Simulation summary

compound & space group & method & Hill shear modulus [GPa] & E$_{Hill}$ [GPa] & Γ-point frequency of the computational cell's topmost phonon branch [cm^-1] & enthalpy of mixing ΔH$_{mix}$ from the P3m1 end members MgZnO$_{2}$ and CdZnO$_{2}$ [meV/atom] & Poisson's ratio (Hill) & longitudinal sound speed in the polycrystalline material [km s⁻¹] \\
\hline
Mg$_{2}$CdZn$_{3}$O$_{6}$ (magnesium cadmium zinc oxide) & R3 & SevenNet-0 (machine-learned potential) & 37.66 & 102.1 & 556.3 & -3.345 & 0.356 & 5.917 \\